Calculated properties

According to r²SCAN, AgAlY in No. 44 has a stiffness matrix element C$_{11}$ of 152 GPa, a stiffness matrix element C$_{12}$ of 45.5 GPa, a stiffness matrix element C$_{13}$ of 56.7 GPa, a stiffness matrix element C$_{22}$ of 129 GPa, a stiffness matrix element C$_{23}$ of 53.7 GPa and a stiffness matrix element C$_{33}$ of 136 GPa.